Computed values

1. isolated neutral Ga–I atom pair, lowest electronic state found, relative to the separated-atom limit: scalar-relativistic LDA (remark: not checked against measurements) interaction energy (1.3 Å apart) 46.86 eV, interaction energy (1.4 Å apart) 30.20 eV, interaction energy (1.5 Å apart) 18.94 eV, interaction energy (1.6 Å apart) 11.24 eV, interaction energy (1.8 Å apart) 2.311 eV, interaction energy (2 Å apart) -1.842 eV
2. Si₂H₆ adsorbed on Si-terminated PtSi(011) (axes b < a < c): detailed balance with unit sticking on r2SCAN+rVV10//rev-vdW-DF2 (remark: the same calculation in rev-vdW-DF2 missed its lab check on binding energies) log10 of the desorption rate constant in s⁻¹ (200 °C) 11.4, log10 of the desorption rate constant in s⁻¹ (300 °C) 11.9, log10 of the desorption rate constant in s⁻¹ (400 °C) 12.2
3. bare (110)-oriented molybdenum surface, ordered monolayer of the alkyne C6H10 (R-C≡CH → RCC* + ½ H2, R = butyl), molecular coverage 3.58 nm⁻², 1 per periodic cell: rev-vdW-DF2 number of gauche bonds in the tails 0 per cell, mean number of bonds to the surface 6 per molecule, mean bond length from the molecule's C to the surface's Mo 2.21 Å
4. lutetium and niobium co-doped Hf₀.₅Zr₀.₅O₂, monoclinic P21/c polymorph, 12.5% and 12.5% of cation sites respectively, zero stress, one Hf₁₂Zr₁₂Lu₄Nb₄O₆₄ special quasirandom structure (SQS): r2SCAN+rVV10 density 7.988 g/cm³, effective polar phonon frequency 337 cm-1
5. gaseous CrO2F, name: fluorodioxochromium: PBE0-D3(BJ)//ωB97X-D3(BJ) (remark: not checked against measurements; the double hybrid and the other functionals disagree) vertical ionization energy 11.50 eV, adiabatic ionization energy 11.14 eV, vertical electron affinity 2.76 eV, adiabatic electron affinity 3.22 eV
6. surface reaction CH₃N(C)CH_ads → CH₃NC_ads + CH_ads over Co(0001): harmonic transition-state theory on optB88-vdW//rev-vdW-DF2 (remark: the same calculation in rev-vdW-DF2 missed its lab check on barriers) log10 of the forward rate constant in s⁻¹ (200 °C) 9.3, log10 of the forward rate constant in s⁻¹ (300 °C) 10.0, log10 of the forward rate constant in s⁻¹ (400 °C) 10.5, log10 of the backward rate constant in s⁻¹ (300 °C, per site at unit coverages) 2.2
7. reaction CuO(dmap)* → CuO* + dmap* on Cu(111), dmap: 1-dimethylamino-2-propoxide: optB88-vdW//rev-vdW-DF2 (remark: the same calculation in rev-vdW-DF2 missed its lab check) activation barrier from the adsorbed reactant 0.89 eV
8. the gas-phase dissociative ionization e⁻ + NiPr2 → CH3CHNCH(CH3)2⁺ + CH3 + 2 e⁻, parent molecule: diisopropylaminyl radical: B2GP-PLYP-D3(BJ)//ωB97X-D3(BJ) (remark: not checked against measurements) thermochemical threshold energy at 0 K 9.15 eV